formula	symmetry	theory	remark	E_f [eV/atom]
ordered Ta0.5Nb0.5N	P3m1, trigonal	PBEsol	doubtful: it includes the strain energy of another functional's geometry	-0.91